formula	symmetry	case	theory	ionization potential [eV]
orthorhombic perovskite YInO3	-	(121) surface, terminated by O over 2 O, from the bulk band edges	HSE06	7.4
LaBiO4	C2/c	(010) surface, terminated by 2 O over La, from the bulk band edges	r2SCAN	7.4